Calculated properties

TASK on r²SCAN geometries predicts that 3C-SiC (space group F-43m) doped with 3.0×10²¹ cm⁻³ Be occupying 6.25% of the Si sites (neutral dopants in a periodic supercell, lattice constants fixed at the undoped r2SCAN values, -43m site symmetry, without SOC) (remark: not checked against measurements; another form is close in energy, and other methods may prefer it; the band is ill-defined at some k-points; the Fermi level is uncertain) has a valence band maximum relative to the Fermi level of 0.443 eV and a depth of EF below the CB edge of 2.409 eV.
r2SCAN meta-GGA predicts that silicon-doped Zn₂SnO₄ (P₄₁₂₂) (Si on 3.12% of Zn sites, 7.7 × 10²⁰ Si atoms per cm³) (neutral dopants periodically arranged on sites of symmetry 2 with 4-fold oxygen coordination, undoped lattice constants from r2SCAN, SOC omitted) (remark: the same calculation in HSE06 missed its lab check; another form is close in energy, and other methods may prefer it) has a m*_opt ∥ c (undoped host, rigid bands, same n) of 0.465 m_0 and a free-carrier optical mass for light polarized perpendicular to c (rigid-band host, equal electron concentration) of 0.474 m_0.
HSE06-D3//r²SCAN+rVV10 gives SiF₄ on free-standing monolayer MoS₂ with 1/16 of the top-layer S atoms removed (not dissociated, surface concentration 0.72E14 cm-2) (remark: not checked against measurements) an adsorption energy E_ads (negative = exothermic) of -0.34 eV.
r2SCAN meta-GGA gives a defect pair of substitutional phosphorus on the silicon site and substitutional phosphorus on the silicon site in alpha-quartz SiO₂ (total magnetic moment 1 μB for q = -1 and 0 μB for q = -2, metastable configuration at q = -1) (remark: one charge is never the lowest (negative U); such values missed their lab check) a Franck–Condon relaxation energy in charge state -1 after a vertical transition from charge state -2 of 1.65 eV and a Franck–Condon relaxation energy in charge state -2 after a vertical transition from charge state -1 of 1.77 eV.
r2SCAN meta-GGA predicts that substitutional arsenic on the oxygen site in Pb₂ZrTiO₆ (R3m) (occupying Wyckoff position 9b, surrounded by 1 zirconium, 1 titanium and 1 lead atoms at 2.19 Å on average) has an arsenic Bader net charge at a total defect charge of +7 of 2.11 e.
rev-vdW-DF2 predicts that solid Mn(C5H5)(C3H4)(CO)2 (C3H4 has SMILES C=C=C) (molecular solid, space group: P21/c, formula units per primitive cell: 8) has a volumetric mass density of 1.623 g cm⁻³ and a unique-axis length of 7.276 angstrom.
transition-state theory on rev-vdW-DF2//r²SCAN+rVV10 predicts that the reaction ZnEt* → Zn* + Et* (further dissociation; following ZnEt2 → ZnEt* + Et*; the grafted Zn is bonded to one O of the surface) on bare wurtzite ZnO(10-10) (1.34 nm² cell) (remark: not checked against measurements; a lower path may exist) has a lg(k/s⁻¹) at 100 °C of -15.5, a lg(k/s⁻¹) at 200 °C of -9.6, a lg(k/s⁻¹) at 300 °C of -5.7 and a lg(k/s⁻¹) at 400 °C of -2.9.
DFT-LDA predicts that Zn-Ge co-doped wurtzite GaN with 16.7% Zn and 16.7% Ge on the cation sites (zero stress, single Ga₃₂Zn₈Ge₈N₄₈ SQS, homogeneous polarization switching via the nonpolar h-BN-like phase) (remark: not checked against measurements) has a ferroelectric switching barrier of 450.3 meV per formula unit, an energy offset of the reversed-polarization state from the starting state, without dopant migration of 0.4 meV per formula unit and a ½ΔP on switching, c-axis component of 137.0 μC/cm2.
RPBE on r²SCAN geometries gives Bi migration by the vacancy mechanism in TiAlN2 (I41/amd) (an ordered alloy, on N's site, paired with a vacancy of N) (remark: the same calculation in r2SCAN missed its lab check; diffusion in real samples may be far faster) an Ea for diffusion, equilibrium cv, vs. N₂ of 5.20 eV.
RPBE on rescaled rev-vdW-DF2 geometries gives Si/Ti-terminated TiSi(210) with one Ti atom 0.8 Å below the surface replaced by C (b < c < a setting, C moves off the lattice site on relaxation) (remark: the same calculation in rev-vdW-DF2 missed its lab check on pure metals; run without spin, though it may be magnetic; metastable, as the impurity lies lower away from the site) a ΔEf(C_Ti) vs. CH₄(g) − 2 H₂(g) and solid Ti of 5.37 eV and an energy of segregation from the corresponding site 5.1 Å deep to this site (negative if favorable) of -0.52 eV.
PBEsol on r²SCAN+rVV10 geometries gives a free-standing rock-salt (Fm-3m) MgO(100) slab with 7 cation layers (3×3 cell, bare, 1 Sr_Mg per 79 Å² cell, dopants in the middle layers) (remark: not checked against measurements) a solution energy (taking up rock-salt SrO and giving off rock-salt MgO) of 2.612 eV per Sr and an unsigned change in vacuum-level step relative to the undoped film of 0.00 eV.
r2SCAN meta-GGA predicts that substitutional potassium on the yttrium site in YAG (Y₃Al₅O₁₂) has a no. of unpaired electrons for defect charge -1 of 1 and a no. of unpaired electrons for defect charge -2 of 0.0.